Calculated properties

With PBE, we obtain for Cs2CuAlCl6 (space group Fm-3m) (on the lattice of Cs2CuAlBr6) (remark: doubtful) a harmonic mean of the directional hole effective masses of 3.375 mₑ.
With LDA, we obtain for MgZn2O3 (space group Cm) (+3.6% biaxial strain in the (100) plane) a harmonic mean of the directional hole effective masses of 0.651 mₑ.
With LDA, we obtain for AlGaO3 (space group #148) ((0001) in-plane biaxial strain of -3%) a harmonic mean of the directional hole effective masses of 1.492 mₑ.
Calculations on ordered WSe1.5Te0.5 (space group #44) with PBE+D3(BJ) (remark: doubtful) yield a harmonic mean of the directional hole effective masses of 0.925 mₑ.